Simulation summary

## CuInTeS (Cc)
BEEF-vdW results
CuInS2–CuInTe2 mixing energy (I-42d endmembers as reference): 24.15 meV atom⁻¹